Within DFT-HSE06, a Ni-on-Y substitution (NiY) in cubic yttrium oxide (on the Y site with 6 O neighbours at a mean 2.28 Å, net spin 1 μB at charge -2 and 0 μB at charge -3, in a metastable form at charge -3) (remark: it has rearranged away from the named sites; a lower electronic state was found; one charge would lose its carrier to a band; one vibration describes it poorly; such values missed their lab check) is found to have a Huang–Rhys factor S for relaxation in charge state -2 from the geometry of charge state -3 of 47, an accepting-mode phonon energy ħΩ for charge state -2, along the -2/-3 configuration coordinate of 26 meV, a Huang–Rhys factor S for relaxation in charge state -3 from the geometry of charge state -2 of 63 and an accepting-mode phonon energy ħΩ for charge state -3, along the -2/-3 configuration coordinate of 23 meV.
Br on O's site in monoclinic HfO2 (P21/c) (charge 0, spin 1/2, on the O site with 3 Hf at a mean 2.08 Å, about C1 symmetry, nucleus: Hf with 7 O at 2.05 to 2.26 Å, 5.48 Å from the atom with the most spin) was studied in r²SCAN on HSE06 geometries, where its atomic spin population (Voronoi partitioning) equals 0.006 electrons.
Cleavage through a sheet of V on Mo sites in the (001) plane of MoSi2 (I4/mmm) (C11b structure, 2.44 V per nm² or 1 per 4 primitive cells of the plane, neutral cell, cut between atomic planes 1.33 Å apart, with Si outermost on both sides) was studied in RPBE on rescaled r²SCAN geometries (remark: not checked against measurements), where its relaxed ΔW_sep per V atom (bulk-to-surface E_seg, negative if embrittling) equals -0.13 eV, its relative change in relaxed cleavage energy compared with the pristine crystal equals -1.2 % and its relaxed work of separation W_sep (both surfaces combined) equals 4.29 J m⁻².
Within RPBE//rev-vdW-DF2, the reaction CHC(O)CHC(O)O* + O* → CC(O)CHC(O)O* + OH* on Pt(111) is found to have a ΔE‡ from the separately adsorbed reactants of 1.46 eV.